Formula & Symmetry & Case & Theory & Remark & Equilibrium activation energy Q for diffusion via Ti vacancies in the Ti-rich limit, measured from its lowest-energy site [eV] & Q (V_Ti mechanism, equilibrium, N-rich, from the most stable site) [eV] \\
\hline
dititanium nitride (Ti$_2$N) & P4$_2$/mnm & lithium impurity atoms dissolved, element-rich limits at μ$_i$ = μ$_i$(pure element) or where a vacancy formation energy reaches zero, other compounds neglected & r2SCAN & this method missed its lab check & 5.95 & 3.74 \\